Calculated properties

reaction (CH3)2NNH2* → N(CH3)2* + NH2* on Ru(0001) precovered with 1.3 dmbd per nm², 1.59 nm² cell, dmbd: 2,3-dimethylbutadiene by harmonic transition-state theory on RPBE//rev-vdW-DF2 (remark: any barrier to entering the layer is left out; may be too fast, as any rise to the separated fragments isn't counted) -> log10(s_r) at 300 °C, with s_r the reactive sticking coefficient without blocking by the layer -7.3
decomposition of *HCOOH to *HCO and *OH on (CH₃)₃CN-modified Mo(110) ((CH₃)₃CN coverage 2.9 nm⁻²), in-plane cell area 1.75 nm² by harmonic transition-state theory on RPBE//rev-vdW-DF2 (remark: any barrier to entering the layer is left out) -> log10(s_r) at 300 °C, with s_r the reactive sticking coefficient without blocking by the layer -8.9
Al(C₂H₅)₃* → Al(C₂H₅)₂* + C₂H₅* on the (110) face of IrAl, Al/Ir-terminated, with 2.9 PF₃ nm⁻² preadsorbed, in-plane cell area 1.02 nm² by harmonic transition-state theory on optB88-vdW//rev-vdW-DF2 (remark: the same calculation in rev-vdW-DF2 missed its lab check on clean surfaces' barriers; the barrier may be far too high, as the path may not begin at the reactant's lowest pose; the saddle has no imaginary mode on a rigid slab; may be too fast, as any rise to the separated fragments isn't counted) -> log10(s_r) at 300 °C, with s_r the reactive sticking coefficient without blocking by the layer -0.1
SiH₂Cl₂(ads) → SiHCl₂(ads) + H(ads) on Mo₃Si(110) (Si termination, F precoverage 14.8 nm⁻²), in-plane cell area 1.35 nm² by harmonic transition-state theory on rev-vdW-DF2 (remark: this method missed its lab check on clean surfaces' barriers; the layer has a lower arrangement that the search missed; the surface itself rearranges; counts from the reactant's rearranged layer; may include a further rebuilding of the surface) -> log10(s_r) at 300 °C, with s_r the reactive sticking coefficient without blocking by the layer -14.3
reaction NiCp(NO)* → Ni(cyclo[CCHCHCHCH])(NO)* + H* on Si-terminated NiSi2(111) precovered with 7.8 H per nm², in-plane cell area 1.15 nm² by harmonic transition-state theory on optB88-vdW//rev-vdW-DF2 (remark: the same calculation in rev-vdW-DF2 missed its lab check on clean surfaces' barriers; the surface itself rearranges; the layer rearranges into a higher form than its reference, and a lower one may exist; may be too fast, as any rise to the separated fragments isn't counted) -> log10(s_r) at 300 °C, with s_r the reactive sticking coefficient without blocking by the layer -12.2
reaction Co(tmeda)Cl2* → Co(CH3N(CH2)CH2CH2N(CH3)CH3)Cl2* + H* on Si-terminated CoSi2(111) precovered with 8.1 Cl per nm², 1.49 nm² cell, tmeda: tetramethylethylenediamine by harmonic transition-state theory on r²SCAN+rVV10//rev-vdW-DF2 (remark: the same calculation in rev-vdW-DF2 missed its lab check on clean surfaces' barriers; the barrier may be far too high, as the path may not begin at the reactant's lowest pose; the surface itself rearranges; may be too fast, as any rise to the separated fragments isn't counted) -> log10(s_r) at 300 °C, with s_r the reactive sticking coefficient without blocking by the layer -23.3
reaction Rh(EtCp)(cod)* → Rh(EtCp)* + cod* on Rh(111) precovered with 7.6 O per nm², 1.57 nm² cell, cod: 1,5-cyclooctadiene by harmonic transition-state theory on rev-vdW-DF2 (remark: this method missed its lab check on clean surfaces' barriers; the layer has a lower arrangement that the search missed; the search may have missed a lower arrangement of the layer; the path may rise further; only an estimate, as no saddle converged; may be too fast, as any rise to the separated fragments isn't counted) -> log10(s_r) at 300 °C, with s_r the reactive sticking coefficient without blocking by the layer -4.7
the reaction AlH3(N(CH3)3)* → AlH2(N(CH3)3)* + H* on Al/Ni-terminated NiAl(110) precovered with 3.0 (EtCp) per nm², 1.64 nm² cell by harmonic transition-state theory on r²SCAN+rVV10//rev-vdW-DF2 (remark: the same calculation in rev-vdW-DF2 missed its lab check on clean surfaces' barriers; any barrier to entering the layer is left out; may be too fast, as any rise to the separated fragments isn't counted) -> log10(s_r) at 300 °C, with s_r the reactive sticking coefficient without blocking by the layer 0.0
the reaction Ir(EtCp)(cod)* → Ir(cyclo[CCH2CH2CHCHCH2CH2CH])(EtCp)* + H* on Ir(211) precovered with 7.7 NH per nm², 1.82 nm² cell, cod: 1,5-cyclooctadiene by harmonic transition-state theory on optB88-vdW//rev-vdW-DF2 (remark: the same calculation in rev-vdW-DF2 missed its lab check on clean surfaces' barriers; any barrier to entering the layer is left out; may be too fast, as any rise to the separated fragments isn't counted) -> log10(s_r) at 300 °C, with s_r the reactive sticking coefficient without blocking by the layer -1.7
decomposition of SiH₄* to SiH₃* + H* over silicon-terminated tetragonal WSi₂(112) with preadsorbed bromine (6.4 atoms/nm²), in-plane cell area 1.24 nm² by harmonic transition-state theory on RPBE//rev-vdW-DF2 (remark: the layer has a lower arrangement that the search missed; the surface itself rearranges) -> log10(s_r) at 300 °C, with s_r the reactive sticking coefficient without blocking by the layer -17.5
the reaction Ni(iPr-amd)2* → Ni(iPr-amd)* + iPr-amd* on Ni/Si-terminated NiSi(111) precovered with 3.9 Cl per nm², 1.54 nm² cell, iPr-amd: N,N'-diisopropylacetamidinate by harmonic transition-state theory on rev-vdW-DF2 (remark: this method missed its lab check on clean surfaces' barriers; the saddle has no imaginary mode on a rigid slab; the layer rearranges into a higher form than its reference, and a lower one may exist; the search may have missed a lower arrangement of the layer; may be too fast, as any rise to the separated fragments isn't counted) -> log10(s_r) at 300 °C, with s_r the reactive sticking coefficient without blocking by the layer 0.0
IrCl(CO)₃* → Ir(CO)₃* + Cl* step on IrSi(011) with Si termination, axes b < a < c, and 10.2 H per nm² preadsorbed, in-plane cell area 1.57 nm² by harmonic transition-state theory on rev-vdW-DF2 (remark: this method missed its lab check on clean surfaces' barriers; the layer rearranges into a higher form than its reference, and a lower one may exist; any barrier to entering the layer is left out; may be too fast, as any rise to the separated fragments isn't counted) -> log10(s_r) at 300 °C, with s_r the reactive sticking coefficient without blocking by the layer 0.0
the reaction SiCl4* → SiCl3* + Cl* on Si-terminated TaSi2(10-12) precovered with 7.9 Cl per nm², 1.53 nm² cell by harmonic transition-state theory on RPBE//rev-vdW-DF2 (remark: the layer has a lower arrangement that the search missed; the barrier may be too high, as the path starts above the reactants' lowest state; the surface itself rearranges; counts from the reactant's rearranged layer; the top may be too high, as its layer is in a higher form than the reactant's; may include a further rebuilding of the surface; DFT didn't follow the whole path; may be too fast, as any rise to the separated fragments isn't counted) -> log10(s_r) at 300 °C, with s_r the reactive sticking coefficient without blocking by the layer -34.4
the reaction NiCp(NO)* → Ni(Cp)* + NO* on Ni-terminated δ-Ni2Si(100) (axes b < a < c) precovered with 5.7 CH3 per nm², 1.05 nm² cell by harmonic transition-state theory on RPBE//rev-vdW-DF2 (remark: the layer rearranges into a higher form than its reference, and a lower one may exist; DFT didn't follow the whole path; may be too fast, as any rise to the separated fragments isn't counted) -> log10(s_r) at 300 °C, with s_r the reactive sticking coefficient without blocking by the layer -13.1
the reaction AlH3(N(CH3)3)* → AlH3* + N(CH3)3* on Al-terminated Al3Ti(110) precovered with 6.4 I per nm², 1.4 nm² cell by harmonic transition-state theory on RPBE//rev-vdW-DF2 (remark: the layer has a lower arrangement that the search missed; any barrier to entering the layer is left out; only an estimate, as no saddle converged; may be too fast, as any rise to the separated fragments isn't counted) -> log10(s_r) at 300 °C, with s_r the reactive sticking coefficient without blocking by the layer -10.2
the reaction AlCpCl2* → AlCl2* + (Cp)* on Al/Ru-terminated RuAl(110) by harmonic transition-state theory on rev-vdW-DF2 (remark: this method missed its lab check on barriers) -> log₁₀ of the surface reaction probability per collision from the gas phase at 300 °C 0.0